{"compound": "third intermediate in the aqueous oxidation of the Si-Si bond of SiF3-SiF3 (a cluster model of silicon) by H2O2", "system": "3 further explicit waters, etchant at 1 mol/L, multistep oxidation; at this point: adduct", "method": "B3LYP-D4/C-PCM", "Si–Si distance to the leaving group [Å]": 2.339, "new Si–O bond length [Å]": 1.673, "entering group–reaction centre–leaving group bond angle [degrees]": 123}
{"compound": "cubic diamond (C)", "system": "As-C pair (As_{C}–C_{i}), charge +2, C1 but nearly Cs symmetry, local vibrational mode: the 2nd highest of 3 found about its light atoms", "method": "r2SCAN meta-GGA", "¹²C→¹³C isotope shift of the harmonic frequency for the defect's C atom [cm^-1]": -29.5, "¹²C→¹³C isotope shift of the harmonic frequency for one C atom 1.35 Å from the defect's C [cm^-1]": -18.2}
{"compound": "two-atom system of uncharged Os and Tl in free space", "system": "most stable electronic state found, plus sign indicates excess positive charge on the Tl side", "method": "scalar-relativistic r²SCAN", "dipole moment μ at an interatomic distance of 0.45 Å [D]": -0.36, "dipole moment μ at an interatomic distance of 0.5 Å [D]": 0.02, "dipole moment μ at an interatomic distance of 0.6 Å [D]": -2.02, "dipole moment μ at an interatomic distance of 0.7 Å [D]": -1.97, "dipole moment μ at an interatomic distance of 0.8 Å [D]": -1.57, "dipole moment μ at an interatomic distance of 0.9 Å [D]": -1.74}
{"compound": "bare tungsten (110) substrate", "system": "band of the skeletal bend at C bonded to three C and Ru (mixed with the rock of CH3 bonded to C; the highest in wavenumber of 3 such; one mode per cell) at the reacting site after the step Ru(dmbd)(CO)3 → Ru(dmbd)(CO)2* + CO* (dmbd = 2,3-dimethylbutadiene), cell area 1.1 nm²", "method": "DFT (PBEsol)", "remark": "not checked against measurements; the product may have lower forms", "infrared intensity I_⊥ (per cell, field perpendicular to the surface plane) [km/mol]": 0.0}
{"compound": "reaction Al(iPr-amd)(CH3)2* → Al(iPr-amd)(CH3)* + CH3* on Al/Cu-terminated θ-CuAl2(101)", "system": "iPr-amd: N,N'-diisopropylacetamidinate", "method": "RPBE//rev-vdW-DF2", "remark": "an earlier saddle may be higher; no saddle was found on the path; the reactant is unbound in this method, so this means little", "E_a along the proposed path (from the adsorbed reactant) [eV]": 0.14}
{"compound": "HfO2", "space_group": "Pca21", "system": "La on Hf's site next to N on O's site, charge 0, at a 4-fold site of O, C1 symmetry", "method": "r2SCAN meta-GGA", "remark": "the structure may be metastable in r2SCAN", "N-O bond distance at the defect site [Å]": 1.532, "net μ_spin [μB]": 0}
{"compound": "cubic Mo", "space_group": "Im-3m", "system": "unsupported 1.18-nm-thick nanosheet with (111) faces, made, slab of 13 atomic layers, ordered F adlayer (5.8 atoms/nm²) on the top surface", "method": "r2SCAN meta-GGA", "relaxed interlayer spacing d_1,2 (layers numbered from the top) [Å]": 0.737, "relaxed interlayer spacing d_2,3 (layers numbered from the top) [Å]": 0.888, "relaxed interlayer spacing d_3,4 (layers numbered from the top) [Å]": 0.867}
{"compound": "bare Ta(110) slab", "system": "Ta atom (in Cl3Ta; bonded to 3 Cl, and to 4 Ta of the surface) of reacted TaCl5 (split into Cl3Ta (on Ta) and 2 × Cl (on Ta)), at a coverage of 0.81/nm²", "method": "r²SCAN on r²SCAN+rVV10 geometries", "remark": "other products may be lower", "ground-state q_Bader(Ta) [e]": 0.82, "final-state partial charge on Ta from Bader analysis, including the charge of the core hole [e]": 0.34, "change in adsorbate Bader electron population from the ground state to the core-hole state (overestimates electron transfer)": 1.34}
{"compound": "ordered Hf0.5Zr0.5O2", "space_group": "Pc", "system": "Y-vacancy pair (Y_{Zr}–V_{O}), O position, neighbour shell 1 Hf + 2 Zr averaging 2.11 Å, spin moment 1 μB at q = 0, 0 μB at q = -1, metastable at q = -1", "method": "DD-r²SCAN", "remark": "the pair isn't bound at some charges; such barriers missed their lab check, and real ones can be far lower", "classical barrier to electron trapping by the defect in charge state 0, from configuration-coordinate curves [eV]": 0.11, "ΔE_b for e⁻ capture (Marcus), initial charge state 0 [eV]": 0.09}
{"compound": "amorphous phase of In-Ga-Zn-O with 5:1:6 cation stoichiometry", "system": "O atom (bonded to 2 In and 1 Ga at 1.82 to 2.16 Å), pristine structure from quench run 7", "method": "HSE06 on r²SCAN geometries", "remark": "such values missed their lab check; a learned potential made the glass", "¹⁷O C_Q [MHz]": 5.93}
{"compound": "monoclinic ZrO2", "system": "C-La pair (C_{O}–La_{Zr}), q = 0, 4-coordinate O site, point group C1", "method": "PBEsol at r²SCAN's lattice", "C-O bond distance at the defect site [Å]": 1.388}
{"compound": "gaseous W(CO)5(SMe2)⁻", "system": "doublet, in loosely held pieces, anion of: pentacarbonyl(dimethyl sulfide)tungsten", "method": "ωB97X-D3(BJ)", "ZPE [eV]": 3.191}
{"compound": "cassiterite (SnO2)", "system": "Ru at the Sn position (Ru_{Sn}), charge +1, spin 3/2, about D2h symmetry, nucleus: O with 3 Sn at 2.06 to 2.07 Å, 4.25 Å from the atom with the most spin, mean of 8 alike", "method": "HSE06 hybrid DFT", "principal component of A(¹⁷O) with the smallest absolute value [MHz]": -0.01, "principal component of A(¹⁷O) with the second-largest magnitude [MHz]": -0.08, "¹⁷O A-tensor eigenvalue of largest magnitude [MHz]": -0.92, "core contribution to the ¹⁷O Fermi contact term [MHz]": 0.15}
{"compound": "bare, siloxane-bridged (0001) surface of α-quartz SiO2", "system": "reaction WF6 → WF5* + F* (dissociative adsorption), 1.44 nm² supercell", "method": "transition-state theory on RPBE//r²SCAN+rVV10", "remark": "r2SCAN+rVV10 missed its lab check on barriers; may be largely strain", "log10 of the barrier-crossing rate in s⁻¹ per vacant site from the gas phase at 100 °C and 1 Torr": -47.0, "log10 of the barrier-crossing rate in s⁻¹ per vacant site from the gas phase at 200 °C and 1 Torr": -36.9, "log10 of the barrier-crossing rate in s⁻¹ per vacant site from the gas phase at 300 °C and 1 Torr": -30.3, "log10 of the barrier-crossing rate in s⁻¹ per vacant site from the gas phase at 400 °C and 1 Torr": -25.6}
{"compound": "a-InGaO (In:Ga = 1:5)", "system": "Ga atom (bonded to 4 O at 1.83 to 1.89 Å), pristine structure from quench run 8", "method": "r2SCAN meta-GGA", "remark": "such values missed their lab check; a learned potential made the glass", "⁷¹Ga C_Q [MHz]": 29.1, "electric field gradient asymmetry parameter": 0.49}
{"compound": "uncoated NiAl(110) substrate", "system": "ordered monolayer of the sulfonic acid C12H26O3S (R-SO3H → RSO3* + ½ H2, R = dodecyl), 3.46 molecules/nm², 2 per cell", "method": "optB88-vdW on rev-vdW-DF2 geometries", "remark": "this kind of calculation missed its lab check; such changes were mostly too negative; noisy by about 0.05 eV", "change in work function after coating (Δφ) [eV]": -0.65}